DFT results

orthorhombic ordered In0.5Al0.5P0.75As0.25 in Cmm2, neutral vacancy on the As sublattice (V_As), 32-atom cell / revTPSS / total magnetization of the cell: 1 Bohr magnetons / largest atomic spin magnetic moment: 0.069 Bohr magnetons
orthorhombic Ir2 Rh1 in Immm, Co atom occupying a Rh lattice site (Co_Rh), 1 in 9 / PBEsol (remark: doubtful) / total magnetization of the cell: 0.468 Bohr magnetons
tetragonal Ba1 O3 Zr1 in I4/mcm, Ge atom occupying an O lattice site (Ge_O) (4-fold site), 1 in 24 / PBEsol / total magnetization of the cell: 2 Bohr magnetons / largest atomic spin magnetic moment: 0.652 Bohr magnetons
LiBaBi in P63/mmc, neutral Li vacancy, 24-atom cell / AM05 (remark: doubtful) / total magnetization of the cell: 0.279 Bohr magnetons / largest atomic spin magnetic moment: 0.030 Bohr magnetons
monoclinic Br1 Cu1 Se2 in P2_1/c, As atom occupying a Se lattice site (As_Se) (site 1 of 2), 1 in 16 / rVV10 / total magnetization of the cell: 0.993 Bohr magnetons / largest atomic spin magnetic moment: 0.157 Bohr magnetons
rhombohedral ordered W0.5Mo0.5S1.5Te0.5 in R3m, Bi atom occupying a Te lattice site (Bi_Te), 1 in 4 / DD-RSH-CAM (remark: doubtful) / total magnetization of the cell: 0.000 Bohr magnetons / largest atomic spin magnetic moment: 0.003 Bohr magnetons
beta-PbO2, Mg atom occupying a Pb lattice site (Mg_Pb), 12.5% Mg / r²SCAN+rVV10 / total magnetization of the cell: 2 Bohr magnetons / largest atomic spin magnetic moment: 0.282 Bohr magnetons
rhombohedral Ge7 Si4 Sn3 in R3, neutral vacancy on the Si sublattice (V_Si) (site 1 of 2), 28-atom cell / r²SCANh (remark: doubtful) / total magnetization of the cell: 2 Bohr magnetons
trigonal Cl6 K1 Mg1 Sb1 in P312, Ge atom occupying a Sb lattice site (Ge_Sb), 25% Ge / r²SCAN+rVV10 / total magnetization of the cell: 1 Bohr magnetons / largest atomic spin magnetic moment: 0.292 Bohr magnetons
K2PbSnAs2 in P3m1, neutral As-on-Sn antisite, 24-atom cell / r²SCAN (remark: doubtful: the moment doesn't fit the electron count, so bands are partly filled on this k-mesh) / total magnetization of the cell: 0.556 Bohr magnetons / largest atomic spin magnetic moment: 0.114 Bohr magnetons
cubic Ag1 B1 C4 N4 in P-43m, As atom occupying a C lattice site (As_C), 1 in 16 / TASK / total magnetization of the cell: 1 Bohr magnetons / largest atomic spin magnetic moment: 0.242 Bohr magnetons
trigonal Br1 Cs3 H2 in P-3m1, Ba atom occupying a Cs lattice site (Ba_Cs) (next to 6 H), 1 in 12 / HSE06 (remark: doubtful) / total magnetization of the cell: 0.000 Bohr magnetons / largest atomic spin magnetic moment: 0.000 Bohr magnetons
RuAl2 in I4/mmm, Pb substituting for Ru, 11.1% Pb / r²SCAN / total magnetization of the cell: 1.926 Bohr magnetons / largest atomic spin magnetic moment: 0.361 Bohr magnetons
wolframite-type ScTaO4, Ru atom occupying a Sc lattice site (Ru_Sc), 1 in 4 / r²SCAN+rVV10 / total magnetization of the cell: 1 Bohr magnetons / largest atomic spin magnetic moment: 0.705 Bohr magnetons
trigonal Cs2 O3 Te1 in P3, Sb atom occupying a Te lattice site (Sb_Te), 1 in 6 / PBEsol / total magnetization of the cell: 1 Bohr magnetons / largest atomic spin magnetic moment: 0.182 Bohr magnetons
rhombohedral H6 Ni1 Sr1 in R-3m, neutral vacancy on the H sublattice (V_H), 32-atom cell / PBEsol (remark: doubtful) / total magnetization of the cell: 0.335 Bohr magnetons / largest atomic spin magnetic moment: 0.137 Bohr magnetons
monoclinic WO3 in P21/c, Ge substituting for W (site 2 of 2), 1 in 8 / mTASK / total magnetization of the cell: 2 Bohr magnetons / largest atomic spin magnetic moment: 0.760 Bohr magnetons
orthorhombic Ni1 Rh5 Ta2 in Pbam, Fe atom occupying a Ni lattice site (Fe_Ni), 1 in 4 / PBEsol (remark: doubtful) / total magnetization of the cell: 2.086 Bohr magnetons
BaZrAs2O8 in P-3, Ti substituting for As, 1 in 6 / TASK / total magnetization of the cell: 1 Bohr magnetons / largest atomic spin magnetic moment: 0.492 Bohr magnetons
cubic Cu2 O1 Ti4 in Fd-3m, Ag atom occupying a Cu lattice site (Ag_Cu), 1 in 8 / HISS (remark: doubtful: the cells may be in different spin or electronic states, so their differences needn't come from the stated change) / total magnetization of the cell: 12.3 Bohr magnetons / largest atomic spin magnetic moment: 0.773 Bohr magnetons
orthorhombic Mg2 O8 Sn5 Zn1 in Pmm2, In atom occupying a Mg lattice site (In_Mg) (site 2 of 2), 1 in 4 / r²SCAN+rVV10 (remark: doubtful) / total magnetization of the cell: 0.000 Bohr magnetons / largest atomic spin magnetic moment: 0.000 Bohr magnetons
triclinic B1 Ba1 S3 in P1, neutral vacancy on the B sublattice (V_B) (site 2 of 2), 30-atom cell / TASK / total magnetization of the cell: 1.012 Bohr magnetons / largest atomic spin magnetic moment: 0.489 Bohr magnetons
monoclinic Ca2 La1 O6 Ru1 in Pc, Sr atom occupying a Ca lattice site (Sr_Ca) (6-fold site), 1 in 8 / PBEsol (remark: not the ground state) / total magnetization of the cell: 12 Bohr magnetons / largest atomic spin magnetic moment: 1.662 Bohr magnetons
trigonal Al2 As2 In1 Sb1 in P3m1, neutral vacancy on the Sb sublattice (V_Sb) (next to 4 In), 48-atom cell / HSE06 (remark: doubtful) / total magnetization of the cell: 0.000 Bohr magnetons / largest atomic spin magnetic moment: 0.002 Bohr magnetons
tetragonal Ga2 O4 Zn1 in I4_1/amd, Pd atom occupying a Ga lattice site (Pd_Ga), 1 in 8 / PBEsol (remark: doubtful: the moment doesn't fit the electron count, so bands are partly filled on this k-mesh) / total magnetization of the cell: 0.874 Bohr magnetons / largest atomic spin magnetic moment: 0.488 Bohr magnetons
AlB2N3 in P63mc, Si substituting for Al, 25% Si / PBEsol (remark: doubtful: the moment doesn't fit the electron count, so bands are partly filled on this k-mesh) / total magnetization of the cell: 0.736 Bohr magnetons / largest atomic spin magnetic moment: 0.102 Bohr magnetons
monoclinic Al1 Ga2 In3 N6 in P2, neutral vacancy on the N sublattice (V_N) (next to 2 Ga and 2 In), 24-atom cell / r²SCAN (remark: doubtful: the moment doesn't fit the electron count, so bands are partly filled on this k-mesh) / total magnetization of the cell: 0.777 Bohr magnetons / largest atomic spin magnetic moment: 0.066 Bohr magnetons
cubic Al1 Co1 Mn2 in F-43m, Ag atom occupying a Mn lattice site (Ag_Mn) (next to 4 Al and 4 Mn), 25% Ag / r²SCAN / total magnetization of the cell: 13.99 Bohr magnetons / largest atomic spin magnetic moment: 3.753 Bohr magnetons
cubic Fe4 Mn1 O8 Zn1 in F-43m, neutral F interstitial defect (F_i), 28-atom cell / HSE06 / total magnetization of the cell: 17 Bohr magnetons / largest atomic spin magnetic moment: 4.071 Bohr magnetons
orthorhombic As3 Cs2 in Fmmm, Si atom occupying an As lattice site (Si_As) (site 2 of 2), 1 in 18 / LDA (remark: doubtful: the moment doesn't fit the electron count, so bands are partly filled on this k-mesh) / total magnetization of the cell: 0.576 Bohr magnetons / largest atomic spin magnetic moment: 0.197 Bohr magnetons
tetragonal Ag1 Al1 Cd2 Te4 in I-42m, Bi atom occupying a Te lattice site (Bi_Te), 1 in 16 / LDA (remark: doubtful) / total magnetization of the cell: 0.267 Bohr magnetons / largest atomic spin magnetic moment: 0.122 Bohr magnetons
CaPd3S4 in Pm-3n, N substituting for S, 1 in 16 / PBEsol (remark: doubtful: the moment doesn't fit the electron count, so bands are partly filled on this k-mesh) / total magnetization of the cell: 0.852 Bohr magnetons / largest atomic spin magnetic moment: 0.392 Bohr magnetons